DFT results

Q: What does r²SCAN give for Ta on W's site next to a vacancy of S in 2H-WS2 in P63/mmc (2H polytype, at the measured lattice, charge -1)?
A: The q$_{Bader}$(S) averaged over 2 atoms 3.9 Å from the defect center is -0.71 e and the q$_{Bader}$(W) averaged over 2 atoms 4.1 Å from the defect center is 1.32 e.

Task: estimate the r²SCAN result for the S$_\text{P}$–H$_\text{i}$ center in zinc-blende gallium monophosphide (charge 0, atom: S with 3 Ga at 2.37 Å, part of the defect).
Answer: ground-state q$_{Bader}$(S) -0.86 e

Task: estimate the r2SCAN on r2SCAN+rVV10 geometries result for an S atom (bonded to 2 O, and to Ti of the surface) of intact adsorbed SO2 on bare TiN(100) surface (adsorption density 0.86 nm⁻²).
Answer: Bader atomic charge q(S) in the electronic ground state 1.22 e, Q$_{Bader}$ of S (final state, incl. core-hole charge) 0.87 e and ΔN$_{Bader}$ of the adsorbate (core-hole state minus ground state, overestimates charge transfer) 0.68